1. CuO₇Rb₂V₂ [Cc]: PBE+U energy of formation -2.14 eV/atom
2. C₃GeO₈ [C2]: GGA-PBEsol energy of formation -1.15 eV/atom